DFT results

Crystal; Case; Method; Mean bond length from Cu to the ligand's amine N [Å]; Mean bond length from Cu to the ligand's O on N [Å]; Mean bond length from Cu to water [Å]; Number of hydrogen bonds donated to the outer waters; Number of hydrogen bonds accepted from the outer waters
[Cu(NH2OH)3(H2O)3]2+ in water; "octahedral, doublet, ligand bound by 1 O on N and 2 amine N, protonated at O on N ×2 and amine N; ligand, in any protonation state: hydroxylamine"; B3LYP-D4/C-PCM with 12 explicit outer waters; 2.035; 2.048; 2.303; 7; 4